Within r2SCAN + T-matrix and Boltzmann transport, P_{O} in ZnO (charge -1, no free-carrier scattering, 1e20 defects/cm³) (remark: this method missed its lab check on dopants that give free carriers; the change in the bonds probably reaches beyond the atoms calculated) is found to have a mean phonon-defect scattering rate τ⁻¹ at 1.5 THz from the mass perturbation VM alone of 0.044 ns⁻¹, a mean phonon-defect scattering rate τ⁻¹ at 2 THz from the mass perturbation VM alone of 0.15 ns⁻¹, a mean phonon-defect scattering rate τ⁻¹ at 3 THz from the mass perturbation VM alone of 1.1 ns⁻¹ and a mean phonon-defect scattering rate τ⁻¹ at 4 THz from the mass perturbation VM alone of 0.86 ns⁻¹. Within PBEsol (partly with r2SCAN force constants) + T-matrix and Boltzmann transport, Fe_{Ga} in β-Ga2O3 (octahedral Ga site, charge +2, 3 unpaired electrons, no free-carrier scattering, 1e20 defects/cm³) (remark: the same calculation in r2SCAN missed its lab check on dopants that give free carriers; leaves out scattering by the defect's spin or reorientation; the change in the bonds probably reaches beyond the atoms calculated; the longest shear waves are probably too slow; sensitive to a small gap between the defect's levels) is found to have a mean phonon-defect scattering rate τ⁻¹ at 1 THz from the mass perturbation VM alone of 0.0036 ns⁻¹. O on N's site in wurtzite AlN in P63mc (charge -1, O relaxed off the site, no free-carrier scattering, 1e20 defects/cm³) was studied in PBEsol (partly with r2SCAN force constants) + T-matrix and Boltzmann transport (remark: the same calculation in r2SCAN missed its lab check on dopants that give free carriers), where its mean phonon-defect scattering rate τ⁻¹ at 2 THz from the mass perturbation VM alone equals 0.00071 ns⁻¹, its mean phonon-defect scattering rate τ⁻¹ at 3 THz from the mass perturbation VM alone equals 0.0036 ns⁻¹, its mean phonon-defect scattering rate τ⁻¹ at 4 THz from the mass perturbation VM alone equals 0.012 ns⁻¹, its mean phonon-defect scattering rate τ⁻¹ at 6 THz from the mass perturbation VM alone equals 0.075 ns⁻¹, its mean phonon-defect scattering rate τ⁻¹ at 8 THz from the mass perturbation VM alone equals 0.26 ns⁻¹ and its mean phonon-defect scattering rate τ⁻¹ at 12 THz from the mass perturbation VM alone equals 0.16 ns⁻¹. As_{O} in MgO (charge +1, 2 unpaired electrons, no free-carrier scattering, 1e20 defects/cm³) was studied in r2SCAN + T-matrix and Boltzmann transport (remark: this method missed its lab check on dopants that give free carriers; leaves out scattering by the defect's spin or reorientation), where its mean phonon-defect scattering rate τ⁻¹ at 2 THz from the mass perturbation VM alone equals 0.62 ns⁻¹, its mean phonon-defect scattering rate τ⁻¹ at 3 THz from the mass perturbation VM alone equals 4.3 ns⁻¹, its mean phonon-defect scattering rate τ⁻¹ at 4 THz from the mass perturbation VM alone equals 24 ns⁻¹, its mean phonon-defect scattering rate τ⁻¹ at 6 THz from the mass perturbation VM alone equals 180 ns⁻¹, its mean phonon-defect scattering rate τ⁻¹ at 8 THz from the mass perturbation VM alone equals 33 ns⁻¹ and its mean phonon-defect scattering rate τ⁻¹ at 12 THz from the mass perturbation VM alone equals 18 ns⁻¹. Within PBEsol (partly with r2SCAN force constants) + T-matrix and Boltzmann transport, La_{Ga} in GaP (neutral, 1e20 defects/cm³) (remark: the same calculation in r2SCAN missed its lab check; from a small supercell, whose images affect the defect strongly; rough, as an atom is too loosely held to be harmonic) is found to have a mean phonon-defect scattering rate τ⁻¹ at 0.5 THz from the mass perturbation VM alone of 0.011 ns⁻¹, a mean phonon-defect scattering rate τ⁻¹ at 1 THz from the mass perturbation VM alone of 0.25 ns⁻¹, a mean phonon-defect scattering rate τ⁻¹ at 1.5 THz from the mass perturbation VM alone of 2.4 ns⁻¹, a mean phonon-defect scattering rate τ⁻¹ at 2 THz from the mass perturbation VM alone of 31 ns⁻¹ and a mean phonon-defect scattering rate τ⁻¹ at 3 THz from the mass perturbation VM alone of 24 ns⁻¹. Se_{C} in C in Fd-3m, cubic (neutral, 1e20 defects/cm³) was studied in r2SCAN + T-matrix and Boltzmann transport (remark: this method missed its lab check), where its mean phonon-defect scattering rate τ⁻¹ at 4 THz from the mass perturbation VM alone equals 1.9 ns⁻¹, its mean phonon-defect scattering rate τ⁻¹ at 6 THz from the mass perturbation VM alone equals 18 ns⁻¹, its mean phonon-defect scattering rate τ⁻¹ at 8 THz from the mass perturbation VM alone equals 200 ns⁻¹, its mean phonon-defect scattering rate τ⁻¹ at 12 THz from the mass perturbation VM alone equals 200 ns⁻¹, its mean phonon-defect scattering rate τ⁻¹ at 16 THz from the mass perturbation VM alone equals 71 ns⁻¹ and its mean phonon-defect scattering rate τ⁻¹ at 24 THz from the mass perturbation VM alone equals 75 ns⁻¹. Na on C's site in 3C-SiC in F-43m (charge +3, Na relaxed off the site, no free-carrier scattering, 1e20 defects/cm³) was studied in HSE06 (partly with r2SCAN force constants) + T-matrix and Boltzmann transport (remark: the same calculation in r2SCAN missed its lab check on dopants that give free carriers; from a small supercell, whose images affect the defect strongly; rough, as an atom is too loosely held to be harmonic), where its mean phonon-defect scattering rate τ⁻¹ at 2 THz from the mass perturbation VM alone equals 0.010 ns⁻¹, its mean phonon-defect scattering rate τ⁻¹ at 3 THz from the mass perturbation VM alone equals 0.055 ns⁻¹, its mean phonon-defect scattering rate τ⁻¹ at 4 THz from the mass perturbation VM alone equals 0.19 ns⁻¹, its mean phonon-defect scattering rate τ⁻¹ at 6 THz from the mass perturbation VM alone equals 1.3 ns⁻¹, its mean phonon-defect scattering rate τ⁻¹ at 8 THz from the mass perturbation VM alone equals 6.9 ns⁻¹ and its mean phonon-defect scattering rate τ⁻¹ at 12 THz from the mass perturbation VM alone equals 6.3 ns⁻¹. Within r2SCAN + T-matrix and Boltzmann transport, Mo on B's site in zinc-blende BP in F-43m (charge -1, no free-carrier scattering, 1e20 defects/cm³) (remark: this method missed its lab check on dopants that give free carriers) is found to have a mean phonon-defect scattering rate τ⁻¹ at 1.5 THz from the mass perturbation VM alone of 0.30 ns⁻¹, a mean phonon-defect scattering rate τ⁻¹ at 2 THz from the mass perturbation VM alone of 1.1 ns⁻¹, a mean phonon-defect scattering rate τ⁻¹ at 3 THz from the mass perturbation VM alone of 9.5 ns⁻¹, a mean phonon-defect scattering rate τ⁻¹ at 4 THz from the mass perturbation VM alone of 84 ns⁻¹, a mean phonon-defect scattering rate τ⁻¹ at 6 THz from the mass perturbation VM alone of 180 ns⁻¹ and a mean phonon-defect scattering rate τ⁻¹ at 8 THz from the mass perturbation VM alone of 80 ns⁻¹. Within HSE06 (partly with r2SCAN force constants) + T-matrix and Boltzmann transport, Ta_{Ge} in zincblende GeSi (ordered model, charge -1, 2 unpaired electrons, no free-carrier scattering, 1e20 defects/cm³) (remark: the same calculation in r2SCAN missed its lab check on dopants that give free carriers; leaves out scattering by the defect's spin or reorientation; from a small supercell, whose images affect the defect strongly; the real, disordered material conducts heat much less well) is found to have a mean phonon-defect scattering rate τ⁻¹ at 0.5 THz from the mass perturbation VM alone of 0.022 ns⁻¹, a mean phonon-defect scattering rate τ⁻¹ at 1 THz from the mass perturbation VM alone of 0.46 ns⁻¹, a mean phonon-defect scattering rate τ⁻¹ at 1.5 THz from the mass perturbation VM alone of 4.0 ns⁻¹, a mean phonon-defect scattering rate τ⁻¹ at 2 THz from the mass perturbation VM alone of 45 ns⁻¹, a mean phonon-defect scattering rate τ⁻¹ at 3 THz from the mass perturbation VM alone of 57 ns⁻¹ and a mean phonon-defect scattering rate τ⁻¹ at 4 THz from the mass perturbation VM alone of 35 ns⁻¹. Sn_{B} in c-BN (charge +1, no free-carrier scattering, 1e20 defects/cm³) was studied in HSE06 (partly with r2SCAN force constants) + T-matrix and Boltzmann transport (remark: the same calculation in r2SCAN missed its lab check on dopants that give free carriers; from a small supercell, whose images affect the defect strongly), where its mean phonon-defect scattering rate τ⁻¹ at 3 THz from the mass perturbation VM alone equals 2.4 ns⁻¹, its mean phonon-defect scattering rate τ⁻¹ at 4 THz from the mass perturbation VM alone equals 12 ns⁻¹, its mean phonon-defect scattering rate τ⁻¹ at 6 THz from the mass perturbation VM alone equals 490 ns⁻¹, its mean phonon-defect scattering rate τ⁻¹ at 8 THz from the mass perturbation VM alone equals 310 ns⁻¹, its mean phonon-defect scattering rate τ⁻¹ at 12 THz from the mass perturbation VM alone equals 70 ns⁻¹ and its mean phonon-defect scattering rate τ⁻¹ at 16 THz from the mass perturbation VM alone equals 59 ns⁻¹. A substitutional vanadium atom in Ge (charge -1, 2 unpaired electrons, no free-carrier scattering, 1e20 defects/cm³) was studied in HSE06 (partly with r2SCAN force constants) + T-matrix and Boltzmann transport (remark: the same calculation in r2SCAN missed its lab check on dopants that give free carriers; leaves out scattering by the defect's spin or reorientation; from a small supercell, whose images affect the defect strongly), where its mean phonon-defect scattering rate τ⁻¹ at 0.5 THz from the mass perturbation VM alone equals 0.00093 ns⁻¹, its mean phonon-defect scattering rate τ⁻¹ at 1 THz from the mass perturbation VM alone equals 0.016 ns⁻¹, its mean phonon-defect scattering rate τ⁻¹ at 1.5 THz from the mass perturbation VM alone equals 0.10 ns⁻¹, its mean phonon-defect scattering rate τ⁻¹ at 2 THz from the mass perturbation VM alone equals 0.74 ns⁻¹, its mean phonon-defect scattering rate τ⁻¹ at 3 THz from the mass perturbation VM alone equals 3.7 ns⁻¹ and its mean phonon-defect scattering rate τ⁻¹ at 4 THz from the mass perturbation VM alone equals 3.0 ns⁻¹. Within PBEsol (partly with r2SCAN force constants) + T-matrix and Boltzmann transport, Na_{Hf} in monoclinic HfO2 (charge -3, no free-carrier scattering, 1e20 defects/cm³) (remark: the same calculation in r2SCAN missed its lab check on dopants that give free carriers; the host's anharmonic force constants fit less well than usual) is found to have a mean phonon-defect scattering rate τ⁻¹ at 1.5 THz from the mass perturbation VM alone of 0.80 ns⁻¹, a mean phonon-defect scattering rate τ⁻¹ at 2 THz from the mass perturbation VM alone of 2.4 ns⁻¹, a mean phonon-defect scattering rate τ⁻¹ at 3 THz from the mass perturbation VM alone of 13 ns⁻¹, a mean phonon-defect scattering rate τ⁻¹ at 4 THz from the mass perturbation VM alone of 38 ns⁻¹, a mean phonon-defect scattering rate τ⁻¹ at 6 THz from the mass perturbation VM alone of 51 ns⁻¹ and a mean phonon-defect scattering rate τ⁻¹ at 8 THz from the mass perturbation VM alone of 18 ns⁻¹. Within PBEsol (partly with r2SCAN force constants) + T-matrix and Boltzmann transport, Pt on In's site in bixbyite In2O3 in Ia-3 (S6-symmetric In site, charge +1, no free-carrier scattering, 1e20 defects/cm³) (remark: the same calculation in r2SCAN missed its lab check on dopants that give free carriers) is found to have a mean phonon-defect scattering rate τ⁻¹ at 0.5 THz from the mass perturbation VM alone of 0.0086 ns⁻¹, a mean phonon-defect scattering rate τ⁻¹ at 1 THz from the mass perturbation VM alone of 0.16 ns⁻¹, a mean phonon-defect scattering rate τ⁻¹ at 1.5 THz from the mass perturbation VM alone of 1.1 ns⁻¹, a mean phonon-defect scattering rate τ⁻¹ at 2 THz from the mass perturbation VM alone of 6.7 ns⁻¹, a mean phonon-defect scattering rate τ⁻¹ at 3 THz from the mass perturbation VM alone of 30 ns⁻¹ and a mean phonon-defect scattering rate τ⁻¹ at 4 THz from the mass perturbation VM alone of 26 ns⁻¹. Ge_{Al} in AlAs (charge +1, no free-carrier scattering, 1e20 defects/cm³) was studied in HSE06 (partly with r2SCAN force constants) + T-matrix and Boltzmann transport (remark: the same calculation in r2SCAN missed its lab check on dopants that give free carriers), where its mean phonon-defect scattering rate τ⁻¹ at 0.5 THz from the mass perturbation VM alone equals 0.0060 ns⁻¹, its mean phonon-defect scattering rate τ⁻¹ at 1 THz from the mass perturbation VM alone equals 0.12 ns⁻¹, its mean phonon-defect scattering rate τ⁻¹ at 1.5 THz from the mass perturbation VM alone equals 0.89 ns⁻¹, its mean phonon-defect scattering rate τ⁻¹ at 2 THz from the mass perturbation VM alone equals 5.9 ns⁻¹, its mean phonon-defect scattering rate τ⁻¹ at 3 THz from the mass perturbation VM alone equals 26 ns⁻¹ and its mean phonon-defect scattering rate τ⁻¹ at 4 THz from the mass perturbation VM alone equals 15 ns⁻¹. P_{N} in GaN (neutral, 1e20 defects/cm³) was studied in HSE06 (partly with r2SCAN force constants) + T-matrix and Boltzmann transport (remark: the same calculation in r2SCAN missed its lab check), where its mean phonon-defect scattering rate τ⁻¹ at 1 THz from the mass perturbation VM alone equals 0.0025 ns⁻¹, its mean phonon-defect scattering rate τ⁻¹ at 1.5 THz from the mass perturbation VM alone equals 0.013 ns⁻¹, its mean phonon-defect scattering rate τ⁻¹ at 2 THz from the mass perturbation VM alone equals 0.040 ns⁻¹, its mean phonon-defect scattering rate τ⁻¹ at 3 THz from the mass perturbation VM alone equals 0.22 ns⁻¹, its mean phonon-defect scattering rate τ⁻¹ at 4 THz from the mass perturbation VM alone equals 0.88 ns⁻¹ and its mean phonon-defect scattering rate τ⁻¹ at 6 THz from the mass perturbation VM alone equals 1.2 ns⁻¹. Sc on In's site in zinc-blende InAs in F-43m (neutral, 1e20 defects/cm³) was studied in r2SCAN + T-matrix and Boltzmann transport (remark: this method missed its lab check; the host's gap nearly or wholly closes in this functional), where its mean phonon-defect scattering rate τ⁻¹ at 0.5 THz from the mass perturbation VM alone equals 0.023 ns⁻¹, its mean phonon-defect scattering rate τ⁻¹ at 1 THz from the mass perturbation VM alone equals 0.51 ns⁻¹, its mean phonon-defect scattering rate τ⁻¹ at 1.5 THz from the mass perturbation VM alone equals 6.1 ns⁻¹ and its mean phonon-defect scattering rate τ⁻¹ at 2 THz from the mass perturbation VM alone equals 27 ns⁻¹.